Simulation summary

dissociation of adsorbed N2O into adsorbed NO and N on Cl-precovered Rh(111) (6.0 Cl atoms per nm²), 1.01 nm² cell by harmonic transition-state theory on RPBE//rev-vdW-DF2 (remark: the barrier may be too high, as the path starts above the reactants' lowest state) -> log10 of the forward rate constant in s⁻¹ (200 °C) 3.1, log10 of the forward rate constant in s⁻¹ (300 °C) 4.6, log10 of the forward rate constant in s⁻¹ (400 °C) 5.7, log10 of the backward rate constant in s⁻¹ (300 °C, per site at unit coverages) 1.4, log10 of the reaction probability per collision from the gas (300 °C, if the layer doesn't block it) -11.5